PBEsol gives tetragonal ordered Sn0.125Si0.875 (P-4m2) an elastic constant C33 of 134.1 GPa, an elastic constant C44 of 61.65 GPa, a Poisson's ratio (Hill average) of 0.236, a Vickers hardness (empirical estimate) of 7.928 GPa, a longitudinal speed of sound in a polycrystal of 7.137 km/s and a transverse speed of sound in a polycrystal of 4.197 km/s.